First-principles data

TiZrSe2Te2 [P3m1, no. 156] by rev-vdW-DF2 -> volume 26.0 A^3/atom
SnInAs [I4mm, no. 107] by r²SCAN -> volume 25.1 A^3/atom